Simulation summary

Task: estimate the r2SCAN result for HfNbGeC (P-3m1, no. 164).
Answer: mean Hf Bader volume 12.9 Å3, mean Nb Bader volume 13.2 Å3, mean Ge Bader volume 21.5 Å3 and mean C Bader volume 12.7 Å3

Task: estimate the r2SCAN result for the Y-Ni-Rh compound Y5NiRh4 (P4/mmm, no. 123).
Answer: modulus of rigidity 35.6 GPa, Young modulus 96.3 GPa, Poisson's ratio 0.35, density 7.68 g/cm^3, hydrostatic bulk modulus 110 GPa and universal anisotropy 0.03

Task: estimate the r2SCAN result for Y2Si3 (yttrium silicide) (Imm2, no. 44).
Answer: yttrium 4d occupation number per atom 2.2, Y 4d-band center vs. EF (occupied states) -2.42 eV, silicon 3p occupation number per atom 2.9 and Si 3p-band center vs. EF (occupied states) -3.13 eV

Task: estimate the r2SCAN result for the U-Ga compound UGa2 (P6/mmm, no. 191).
Answer: magnitude of ms(U) with SOC 2.38 μ_B

Q: What does r2SCAN+U give for MnRh2O6 (P42/mnm)?
A: The magnetization M is 0.12 μ_B/atom.

Q: What does r2SCAN give for Zr8C3N3S2 (P-3m1, no. 164)?
A: The Vzz at the S nucleus is 3.59 ×10²¹ V/m², the ηQ(S) is 0.00, the S quadrupolar coupling constant CQ (absolute value) is 6.03 MHz and the S NQR frequency ν_NQR (highest line) is 3.02 MHz.

Task: estimate the r2SCAN result for the Sr-Ca-Al compound SrCa3Al8 (R3m, no. 160).
Answer: Vzz at the Sr nucleus -0.23 ×10²¹ V/m², ηQ(Sr) 0.00, Sr quadrupolar coupling constant CQ (absolute value) 1.68 MHz and Sr NQR frequency ν_NQR (highest line) 0.281 MHz

Task: estimate the r2SCAN shifted to the HSE06 gap result for LiCa2FeN2 (P42/mnm).
Answer: theoretical energy difference ΔE (absorption onset minus band gap) 0.34 eV, E_onset (direct absorption, α = 10/μm) 2.24 eV, coefficient of direct absorption for 589 nm light 1.6 per μm and η_max of an ideal 0.5 μm thick solar cell (direct transitions only) 17.5 %

Task: estimate the r2SCAN result for Cm (Fm-3m, no. 225).
Answer: nearest neighbours (Cm–Cm) 3.54 Å

Task: estimate the r2SCAN result for ScPd4Ga2Al (R-3m).
Answer: Sc 3d contribution to N(EF) in states per eV per Sc atom 0.61, Pd 4d contribution to N(EF) in states per eV per Pd atom 0.23, Ga 4s contribution to N(EF) in states per eV per Ga atom 0.093, Ga 4p contribution to N(EF) in states per eV per Ga atom 0.45 and Al 3p contribution to N(EF) in states per eV per Al atom 0.21

Task: estimate the r2SCAN result for the Sr-Ir-Pd-Ga compound SrIrPdGa2 (P4/nmm, no. 129).
Answer: Ir–Ga nearest-neighbor distance 2.48 Å, Pd–Ga nearest-neighbor distance 2.54 Å and Sr–Ir nearest-neighbor distance 3.33 Å

Q: What does r2SCAN+rVV10 give for Ba3Ce2ThAs6 (barium cerium thorium arsenide) (C2/m, no. 12)?
A: The Ce–As nearest-neighbor distance is 2.96 Å, the Th–As nearest-neighbor distance is 3.00 Å and the Ba–As nearest-neighbor distance is 3.31 Å.

Q: What does r2SCAN give for Sc3ZnAl3Si2 (scandium zinc aluminum silicide) (P-62m, no. 189)?
A: The V/N is 17.1 A^3/atom.

Task: estimate the r2SCAN result for CmAlH6 (R-3m, no. 166).
Answer: E_f -0.33 eV per atom

Q: What does r2SCAN+rVV10 give for Cs2Hg2GeBr4 (I4/mmm)?
A: The Hg–Ge nearest-neighbor distance is 2.76 Å, the Ge–Br nearest-neighbor distance is 2.77 Å and the Cs–Br nearest-neighbor distance is 3.64 Å.

Task: estimate the r2SCAN result for calcium zinc oxysulfide (CaZnOS) (Pnma, no. 62).
Answer: energy offset between the first and second valence bands 0.13 eV

Task: estimate the r2SCAN+rVV10 result for Ag5SbTe6 (C2/m, no. 12).
Answer: Ag 4d contribution to N(EF) in states per eV per Ag atom 0.16, Sb 5s contribution to N(EF) in states per eV per Sb atom 0.16, Sb 5p contribution to N(EF) in states per eV per Sb atom 0.16, Te 5s contribution to N(EF) in states per eV per Te atom 0.014 and Te 5p contribution to N(EF) in states per eV per Te atom 0.73

Q: What does r2SCAN give for AgMoO2(AsO4) (P212121)?
A: The energy offset between the first and second valence bands is 0.00 eV.

Q: What does r2SCAN give for ZrVGe (zirconium vanadium germanide) (P4/nmm, no. 129)?
A: The interband part of Im ε(ω) at a photon energy of 0.5 eV is 40, the interband part of Im ε(ω) at a photon energy of 0.75 eV is 30, the interband part of Im ε(ω) at a photon energy of 1 eV is 28, the interband part of Im ε(ω) at a photon energy of 1.25 eV is 32, the interband part of Im ε(ω) at a photon energy of 1.5 eV is 29 and the interband part of Im ε(ω) at a photon energy of 2 eV is 22.

Q: What does r2SCAN+rVV10 give for La2GeTe (R3m)?
A: The La–Ge nearest-neighbor distance is 3.06 Å and the La–Te nearest-neighbor distance is 3.34 Å.

Q: What does r2SCAN+U give for FeSe4O10 (Pnc2, no. 30)?
A: The mean Fe Bader volume is 7.6 Å3, the mean Se Bader volume is 13.6 Å3 and the mean O Bader volume is 14.9 Å3.

Q: What does r2SCAN give for Y5Ir2Sb (yttrium iridium antimonide) (I4/mcm, no. 140)?
A: The antimony 5p occupation number per atom is 3.9 and the Sb 5p-band center vs. EF (occupied states) is -3.08 eV.

Q: What does r2SCAN give for Cr2CoPt8 (C2/m)?
A: The D(EF) is 0.91 per eV per atom.

Q: What does r2SCAN give for Hf4Co2AsP (Pm, no. 6)?
A: The arsenic 4p occupation number per atom is 3.8, the As 4p-band center vs. EF (occupied states) is -4.41 eV, the phosphorus 3p occupation number per atom is 3.8 and the P 3p-band center vs. EF (occupied states) is -4.53 eV.